Calculated properties

Task: estimate the HISS result for molysite (Cl3Fe) in R-3 (remark: not the ground state).
Answer: magnetic moment 1.25 μB per atom

Task: estimate the r2SCAN result for PtFe4Ni3 in C2.
Answer: magnetic moment 1.75 μB per atom

Q: What does PBEsol give for Mn3Si in P63/mmc (magnetic moments in a 120° arrangement)?
A: The magnetic moment is 0.00 μB per atom.

Q: What does GAM give for UCuGa in P-62m (remark: doubtful: it relaxed to a cell whose proportions differ from the given one's by over 8%)?
A: The magnetic moment is 1.03 μB per atom.

Task: estimate the SCAN+rVV10 result for CoNi4Pd in Pmmm.
Answer: magnetic moment 0.86 μB per atom

Task: estimate the AM05 result for C4Cr2TaZr in R-3m.
Answer: magnetic moment 0.32 μB per atom

Task: estimate the WC result for CoNiPt2 in P-6m2.
Answer: magnetic moment 0.81 μB per atom

Task: estimate the PBEsol result for Ni5Ag3 in Fmmm (-2.4% uniaxial strain along [100]).
Answer: magnetic moment 0.25 μB per atom

Q: What does r2SCAN give for F2HgMn in C2/m (biaxial ε∥ = +3%, (001) plane)?
A: The magnetic moment is 0.00 μB per atom.

Task: estimate the PBEsol result for TaOsAgO6 in P312.
Answer: magnetic moment 0.20 μB per atom

Task: estimate the MVS result for FeIr8 in I4/mmm (biaxial ε∥ = +3%, (001) plane).
Answer: magnetic moment 0.15 μB per atom

Q: What does HSE06 give for Sc4Mn2Fe2Si3Ge in Pm (+1.5% biaxial strain in the (010) plane)?
A: The magnetic moment is 1.09 μB per atom.

Task: estimate the PBEsol+SOC result for CrPd3 in I4/mmm (-1.6% biaxial strain in the (001) plane).
Answer: magnetic moment 0.64 μB per atom

Task: estimate the r2SCAN result for MgRuCo2C in P4/mmm (+3% biaxial strain in the (001) plane) (remark: doubtful: the cell isn't fully relaxed).
Answer: magnetic moment 0.44 μB per atom

Q: What does LDA give for Br6MnRu in C2/m?
A: The magnetic moment is 0.75 μB per atom.

Task: estimate the PBEsol+SOC result for FeNi3 in I4/mmm.
Answer: magnetic moment 1.12 μB per atom
Experiment gives FeNi3 (Cu3Au type, Pm-3m) a saturation moment per atom of 1.2 μB (0 K, ordered state).

Q: What does LDA give for Ga2Mn in P4/mmm?
A: The magnetic moment is 0.31 μB per atom.

Q: What does r2SCAN-L give for Co2FeNPt in P4/mmm (+2% (001) biaxial strain, out-of-plane dimension fixed)?
A: The magnetic moment is 1.27 μB per atom.

Q: What does SCAN give for L12 Fe3Ga (+2% [110] uniaxial strain)?
A: The magnetic moment is 1.82 μB per atom.

Task: estimate the r2SCAN result for HfFe4Al8 in I4/mmm (at 2.5 GPa).
Answer: magnetic moment 0.46 μB per atom

Task: estimate the WC result for Co2Pt in P-3m1.
Answer: magnetic moment 1.23 μB per atom

Task: estimate the r2SCAN result for CoFeGaV in F-43m (+0.8% [001] uniaxial strain) (remark: doubtful).
Answer: magnetic moment 0.27 μB per atom

Q: What does r2SCAN give for Mn4CoPtNi4 in P4/m (remark: not the ground state; doubtful: the run may have ended in a false, metastable or unconverged electronic or spin state)?
A: The magnetic moment is 1.90 μB per atom.

Task: estimate the WC result for Fe2Hf in Fd-3m (in the HfMo2 lattice).
Answer: magnetic moment 1.25 μB per atom
Experiment gives unstrained Fe2Hf (MgCu2 type, Fd-3m) a saturation moment per atom of 0.973 μB.